DFT results

With DFT (PBEsol), we obtain for MnNiPI (P3m1) a density of states within about 0.2 eV of the Fermi energy of 0.548 states/eV per atom, an average electron speed at the Fermi level of 2.955 10⁵ m/s, a spin polarization ratio near the Fermi energy of 52.91 % and a maximum spin magnetic moment on a single atom of 3.368 μB.

Calculations on Nb2CN (Pmmn) (+2% uniaxial strain along [001]) with DFT (PBEsol) yield a density of states within about 0.2 eV of the Fermi energy of 0.420 states/eV per atom, an elastic strain energy of 4.891 meV atom⁻¹ and a σ_uniaxial (tensile > 0) of 7.566 GPa.

Calculations on AlBNAs (Pmm2) with DFT-LDA yield a density of states within about 0.2 eV of the Fermi energy of 0.199 states/eV per atom and an average electron speed at the Fermi level of 8.325 10⁵ m/s.

Calculations on β-brass (CuZn) with WC yield a density of states within about 0.2 eV of the Fermi energy of 0.244 states/eV per atom and an average electron speed at the Fermi level of 12.92 10⁵ m/s.